{"formula": "orthorhombic Sc2Cu", "sg": "Pnma", "xc": "r²SCAN", "electrons per atom (filled shells, Sc 3d)": 1.9, "band centre from the Fermi level (filled shells, Sc 3d) [eV]": -1.28, "electrons per atom (filled shells, Cu 3d)": 9.6, "band centre from the Fermi level (filled shells, Cu 3d) [eV]": -3.43}
{"formula": "orthorhombic CaCuCo2F8", "sg": "Cmmm", "xc": "r2SCAN+U", "electrons per atom (filled shells, Cu 3d)": 9.1, "band centre from the valence band top (filled shells, Cu 3d) [eV]": -2.16, "electrons per atom (filled shells, Co 3d)": 7.1, "band centre from the valence band top (filled shells, Co 3d) [eV]": -2.55, "electrons per atom (filled shells, F 2p)": 5.7, "band centre from the valence band top (filled shells, F 2p) [eV]": -4.39}
{"formula": "tetragonal MgNbNi2", "sg": "P4/mmm", "xc": "r²SCAN", "electrons per atom (filled shells, Nb 4d)": 4.4, "band centre from the Fermi level (filled shells, Nb 4d) [eV]": -2.48, "electrons per atom (filled shells, Ni 3d)": 8.9, "band centre from the Fermi level (filled shells, Ni 3d) [eV]": -2.02}
{"formula": "orthorhombic La2Co2Ag", "sg": "Cmmm", "xc": "r²SCAN", "electrons per atom (filled shells, Ag 4d)": 9.8, "band centre from the Fermi level (filled shells, Ag 4d) [eV]": -4.90}
{"formula": "monoclinic C2H8FN4O4P", "sg": "Cc", "xc": "r2SCAN+rVV10", "electrons per atom (filled shells, C 2p)": 1.8, "band centre from the valence band top (filled shells, C 2p) [eV]": -5.94, "electrons per atom (filled shells, H 1s)": 0.5, "band centre from the valence band top (filled shells, H 1s) [eV]": -7.35, "electrons per atom (filled shells, P 3p)": 1.1, "band centre from the valence band top (filled shells, P 3p) [eV]": -5.21}
{"formula": "rhombohedral Ca3GeBr8", "sg": "R-3m", "xc": "r2SCAN+rVV10", "electrons per atom (filled shells, Ge 4s)": 2.0, "band centre from the valence band top (filled shells, Ge 4s) [eV]": -5.97, "electrons per atom (filled shells, Ge 4p)": 1.6, "electrons per atom (filled shells, Br 4p)": 5.6, "band centre from the valence band top (filled shells, Br 4p) [eV]": -2.00}
{"formula": "trigonal PdPtTeO6", "sg": "P-31c", "xc": "r²SCAN", "electrons per atom (filled shells, Te 5p)": 1.3, "band centre from the valence band top (filled shells, Te 5p) [eV]": -6.45, "electrons per atom (filled shells, O 2p)": 4.9, "band centre from the valence band top (filled shells, O 2p) [eV]": -3.87}
{"formula": "monoclinic MoOF4 (molybdenum tetrafluoride oxide)", "sg": "P21/c", "xc": "r2SCAN+rVV10", "electrons per atom (filled shells, Mo 4d)": 3.1, "band centre from the valence band top (filled shells, Mo 4d) [eV]": -3.44, "electrons per atom (filled shells, O 2p)": 4.3, "band centre from the valence band top (filled shells, O 2p) [eV]": -1.05, "electrons per atom (filled shells, F 2p)": 5.4, "band centre from the valence band top (filled shells, F 2p) [eV]": -1.89}